Simulation summary

When the RuOF3 adsorbate on Ru(0001) is calculated with RPBE//rev-vdW-DF2 (remark: the same calculation in rev-vdW-DF2 missed its lab check on binding energies), the harmonic free energy of adsorption at 10 Pa and 200 °C is -1.61 eV, the harmonic free energy of adsorption at 10 Pa and 300 °C is -1.31 eV and the harmonic free energy of adsorption at 10 Pa and 400 °C is -1.02 eV.